First-principles data

Task: estimate the vdW-DF2 result for monoclinic GaInO<sub>14</sub>Sc<sub>2</sub>Si<sub>4</sub> in C2, #5 (remark: doubtful: it includes the strain energy of another functional's geometry).
Answer: energy of mixing from ScInSi2O7 and ScGaSi2O7 in the C2 structure 7.309 meV/atom